Calculated properties

## Cu5Mg (110) (C2/m, No. 12), film thickness 10.0 Å
HSE results
mean density of states in a window of roughly ±0.2 eV centred on EF: 0.262 states/eV per atom